DFT results

otherwise H-terminated Si(001)-(2×1) with rebonded SB steps, reaction Si3H8(g) → Si2H5* + SiH3* (dissociative adsorption) at the two atoms of the upper terrace's last dimer (bare Si and bare Si), 4.73 nm² cell
functional: r2SCAN+rVV10
change in activation energy on including ZPE, with the adsorbed state as the initial state: -0.01 eV
ZPE contribution to the saddle-point energy relative to the separated reactants: -0.01 eV
ZPE correction to the adsorption energy of the unreacted adsorbed state: 0.00 eV
ZPE contribution to the overall reaction energy, from the separated reactants to the product: 0.05 eV

gas-phase dissociative electron attachment e⁻ + TiCl3(acac) → TiCl2(acac) + Cl⁻, acac: acetylacetonato
functional: ωB97M-V//ωB97X-D3(BJ)
remark: not checked against measurements
thermochemical threshold at 0 K: -0.72 eV

a Ga dangling bond (backed by three N) with Si in place of the Ga near the interface of Si3N4 on the polar faces of GaN, 0.6 Å into the GaN from interface 1, the Ga face, (0001), of GaN against Si3N4
functional: HISS
remark: one site in one model; the same calculation in HSE06 missed its lab check
trap energy E_T − E_V for the +1/0 transition, with respect to the GaN valence band: 2.92 eV

layered hexagonal (held flat) GaN with La on 16.7% of the cation sites, clamped to the wurtzite phase's (0001) plane at -1% biaxial strain, one quasi-random Ga40La8N48 cell
functional: HSE06 on r2SCAN+rVV10 geometries
remark: not checked against measurements
ΔE_v (E_v minus that of the wurtzite film, anion-referenced): 0.14 eV
anion-aligned CBM shift from the wurtzite film: -0.30 eV

polar orthorhombic (Pca21) HfO₂ with Ga on 18.8% of the cation sites and compensating vacancies on 4.69% of the O sites, stress-free, one quasi-random Hf26Ga6O61 cell
functional: DFT (LDA)
remark: not checked against measurements
mean high-frequency relative permittivity: 4.97

amorphous hydrogenated silicon carbide (a-SiC:H) containing 42 at.% hydrogen (Si₄₀C₄₄H₆₀ model), one HCl molecule, at one cell's bottleneck, centred 1.55 Å from the nearest atom of the undisturbed glass, closest contact H to H 1.39 Å
functional: r2SCAN on r2SCAN+rVV10 geometries
remark: not checked against measurements; the glass is a bond-switching model; for the intact gas, which may also react with the glass
activation energy of permeability (peak of the lowest-barrier path across the glass, gas-phase reference): 1.66 eV
diffusion energy barrier ΔE_diff (top of the easiest pathway through the glass, with the lowest-energy site as zero): 1.50 eV

CH₃CH₂OH* → CH₂CH₂OH* + H* on Mo(110) precovered with 5.3 Br/nm², 1.12 nm² cell
functional: RPBE//rev-vdW-DF2
remark: any barrier to entering the layer is left out
transition-state level on the energy profile, with the gas-phase reactant as zero: 1.49 eV

I⁻ + BeI⁺ ion-pair channel of gas-phase BeI₂ under electron impact
functional: CCSD(T)//ωB97X-D3(BJ)
remark: not checked against measurements
thermochemical threshold at 0 K: 9.28 eV